First-principles data

1. La_Hf in an amorphous-HfO2 stack with TiN(001) electrodes on both sides, 2.5 Å from the outermost atomic plane of the electrode at interface 1, coordinated by 1 N and 5 O, 8.6×10¹³ cm⁻²: LAK (remark: one site in one model; includes a wider rearrangement of the stack; not checked against measurements) formation energy at the electrode Fermi level, referenced to dhcp La and hcp Hf -0.32 eV